Calculated properties

TaNb$_{3}$N$_{4}$ (tantalum niobium nitride) [#187], $\mathrm{O_{N}}$ center (next to 3 Nb and 3 Ta), 1-in-16 replacement by PBEsol → lattice constant a 2.952 Å, c-axis lattice parameter 11.08 Å, avg. dopant–NN distance (6 neighbors) 2.230 Å, per-atom volume change ΔV/V$_{0}$ 0.291 %
NbW$_{4}$ intermetallic [#166], $\mathrm{Ta_{Nb}}$ center, 14.3% Ta doping by PBE → lattice constant a 4.529 Å, c-axis lattice parameter 13.90 Å, avg. dopant–NN distance (8 neighbors) 2.786 Å, per-atom volume change ΔV/V$_{0}$ 0.067 %
TiO$_{2}$ (titanium oxide) [#181] by PBEsol → lattice constant a 5.713 Å, c-axis lattice parameter 6.275 Å
Sb2STe2 [P1], Bi substituting for Sb (site 4 of 6), 1 in 12 by PBE+D3(BJ) → lattice constant a 4.154 Å, length of lattice vector b 10.16 Å, c-axis lattice parameter 10.95 Å, average distance from the dopant atom to the nearest neighboring atom 2.779 Å, per-atom volume change ΔV/V$_{0}$ 0.693 %